Within GGA-PBEsol, MgCu<sub>5</sub>Sn (P4/mmm, tetragonal) is found to have a ΔH<sub>f</sub> of 0.1 eV per atom.

Na2Se5 (C2/m) (+1.5% shear strain between [001] and [010]) was studied in HSE03, where its computed minimum direct energy gap equals 1.408 eV and its median energy of optical transitions equals 3.193 eV.

Within r²SCAN, In<sub>3</sub>ScO<sub>6</sub> (R-3, rhombohedral) (+3.6% shear deformation between [11-20] and [0001]) is found to have an average nearest-neighbor distance of 2.110 Å, a shortest center-to-vertex distance in the In coordination polyhedron of 2.121 Å and a longest center-to-vertex distance in the In coordination polyhedron of 2.287 Å.

Within LDA, Ti<sub>2</sub>WSe<sub>6</sub> (C2/m, monoclinic) is found to have an electronic density of states near the Fermi level (within about 0.2 eV) of 0.599 states/eV per atom.